Computed values

At the SevenNet-l3i5 (machine-learned potential) level, Cs2N3I (P4/mbm, #127) shows an energy of formation of -0.70 eV/atom.
At the LDA level, Ca2SeH2 (P-3m1, #164) shows an energy of formation of -1.23 eV/atom.